the short-circuited Mo(110)/Pca2_1-Hf0.5Zr0.5O2(001)/Mo(110) heterostructure (8 cation planes thick, ordered alloy, bcc Mo strained to fit the film, abrupt single-domain model, polarization counted from cubic fluorite, with W in place of all the outermost cations and 1 O added for each outermost cation at its top interface, at the bottom electrode) was studied in r²SCAN+rVV10 (remark: this method missed its lab check; includes any change in the interface's bonding), where its change in the electron barrier on polarization switching (pointing away from the electrode minus toward it) equals 0.16 eV and its effective screening length equals 0.015 Å.